DFT results

* BiScS₃ in P1̄, P-1 order with 75% unlike pairs: PET-OMat-S (machine-learned potential) transverse speed of sound in a polycrystal 2.052 km/s, elastic Debye temperature 231.5 K
* CaMn2NbO6 in P1: PBEsol transverse speed of sound in a polycrystal 3.284 km/s, elastic Debye temperature 484.9 K
* MnCoGe in P-62m: r2SCAN (remark: doubtful: it relaxed to a cell whose proportions differ from the given one's by over 8%) transverse speed of sound in a polycrystal 2.707 km/s, elastic Debye temperature 382.4 K
* In₂SeS in P2/m: PBEsol transverse speed of sound in a polycrystal 1.873 km/s, elastic Debye temperature 214.3 K
* BiScSe₃ in P2₁/m: r2SCAN transverse speed of sound in a polycrystal 1.586 km/s, elastic Debye temperature 172.7 K
* CrN (chromium(III) nitride) in I4/mmm: PBEsol transverse speed of sound in a polycrystal 4.696 km/s, elastic Debye temperature 764.6 K
* Lu₂TeS in P6₃/mmc: r2SCAN transverse speed of sound in a polycrystal 2.285 km/s, elastic Debye temperature 266.7 K
* MnPt4Zn in P4/mmm: HSE06 (remark: not the ground state) transverse speed of sound in a polycrystal 2.155 km/s, elastic Debye temperature 292.7 K
* HgMgS₂ in C2/c: r2SCAN transverse speed of sound in a polycrystal 1.599 km/s, elastic Debye temperature 189.3 K
* NiRu₃ in Pmm2: PBEsol transverse speed of sound in a polycrystal 3.591 km/s, elastic Debye temperature 511.6 K
* Cu₆PtCo in P6̄m2: PBEsol transverse speed of sound in a polycrystal 2.237 km/s, elastic Debye temperature 329.4 K
* ScHOSe in P2₁/m: r2SCAN transverse speed of sound in a polycrystal 2.853 km/s, elastic Debye temperature 390.8 K
* In₂Si₂S₅O in Cm: PBEsol transverse speed of sound in a polycrystal 2.920 km/s, elastic Debye temperature 356.4 K
* Ni₂NdMgP₂ in P3̄m1: r2SCAN (remark: doubtful: it relaxed to a cell whose proportions differ from the given one's by over 8%) transverse speed of sound in a polycrystal 2.913 km/s, elastic Debye temperature 383.1 K
* FeLuSi in P4/nmm: PBEsol transverse speed of sound in a polycrystal 2.740 km/s, elastic Debye temperature 358.7 K
* VMn₃Ag₃Se₈ in R3̄m: PBEsol transverse speed of sound in a polycrystal 1.694 km/s, elastic Debye temperature 210.2 K
* HfAu₂Cs₂Se₄ in C222, on the lattice of Cs2Ag2HfSe4: PBEsol transverse speed of sound in a polycrystal 1.446 km/s, elastic Debye temperature 153.1 K
* Eu₂H₃F in P3̄m1: PBEsol transverse speed of sound in a polycrystal 1.968 km/s, elastic Debye temperature 283.8 K
* Hg₃SnS₄ in P4̄3m: PBEsol (remark: doubtful: two programs disagree under PBEsol) transverse speed of sound in a polycrystal 0.716 km/s
* GaNiInF₆ in P312: HISS transverse speed of sound in a polycrystal 1.904 km/s, elastic Debye temperature 252.0 K
* InGa2Al2P5 in I-4m2: PBEsol transverse speed of sound in a polycrystal 3.520 km/s, elastic Debye temperature 421.0 K
* HgAgAu₅Pd₂ in P1̄, P-1 order with 100% unlike pairs: PET-MAD-S 1.6 (machine-learned potential) transverse speed of sound in a polycrystal 1.259 km/s, elastic Debye temperature 163.6 K
* Ba2SrMgTe4 in P2/m: PBEsol transverse speed of sound in a polycrystal 1.901 km/s, elastic Debye temperature 190.6 K
* Ge₂TiSiO₈ in Pmmm: r2SCAN transverse speed of sound in a polycrystal 5.358 km/s, elastic Debye temperature 844.2 K